Simulation summary

0.5 ML O(3-fold hollow)/Mo(110)-(2×1), surface Mo atom (bonded to O and 10 Mo, and to C of the adsorbate; 1.0 Å below the adsorbate-free surface's top heavy atom) beside reacted AlEt3 (split into C4H10Al (on O) and C2H5 (on Mo)), coverage 0.89 per nm²; r2SCAN on r2SCAN+rVV10 geometries (remark: other products may be lower); Bader effective charge of molybdenum in the ground state 0.60 e; net Bader charge of the core-ionized molybdenum atom, core-hole charge included 0.14 e